First-principles data

compound	symmetry	theory	volume-specific absorption cross-section σ_abs/V of a small sphere in H₂O (400–700 nm) [μm²/μm³]	volume-specific absorption cross-section σ_abs/V of a small sphere in H₂O (700–1350 nm) [μm²/μm³]
ScPtAuIn	F-43m	r2SCAN	27	3.1
CaBi₄	C2/c	r2SCAN+rVV10	12	3.4
Ba₂RhAs	Amm2	r2SCAN+rVV10	18	2.9
ZrIr₂Si₂	P4/nmm	r2SCAN	11	6.7
Mn₂FeRh₃	P4/mmm	r2SCAN	12	5.1
SrNiPt	P6₃/mmc	r2SCAN	12	4.2
HfAu₆Zn₅	P2/m	r2SCAN	13	3.1
CaSc₂Se₃	Immm	r2SCAN	14	28
SmRhSi3	I4mm	r2SCAN	12	4.7
CuAl₃	P4₂/n	r2SCAN	5.3	1.8
BaMgInAl₂	Imm2	r2SCAN	13	5.4
LaCu₁₁Ga	C2/m	r2SCAN	19	3.0
BaCo₂P₂	I4/mmm	r2SCAN	22	11
La2IrZn2	C2/m	r2SCAN	17	5.9
Sc₅Pd₄Ga	P4/mmm	r2SCAN	27	7.1
Pd8Si2Sb	C2/m	r2SCAN	19	6.1